Computed values

Compound & Space group & Method & Average DOS within approximately ±0.2 eV of the Fermi level [states/eV per atom] \\
\hline
ScTi2Ru3 & P4/mmm & r2SCAN+SOC & 0.340 \\